First-principles data

1. IrNi7Si8 in Cm: DFT-PBE theoretical band gap 0.0 eV
2. iron monosilicide in P6_3/mmc, started as wurtzite: DFT-PBEsol total magnetic moment per atom 0.6 μ_B/atom [measured: FeSi (phase not stated): saturation moment per atom = 0.1 μB (5 K, disordered alloy, per Fe atom, magnetisation measurements)]
3. ordered Sc0.125In0.5Al0.375N in Pm: DFT-r2SCAN average distance from the In site to its 4 nearest neighbors 2.131 Å
4. Li2SiO3 in Cmc21, -1.6% biaxial strain in the (100) plane: HSE06@PBE theoretical min. direct gap 7.827 eV